Computed values

Formula & Symmetry & Theory & E_form [eV atom⁻¹] \\
\hline
BiGeKTe3 & P3m1 & DFT (r2SCAN) & -0.47 \\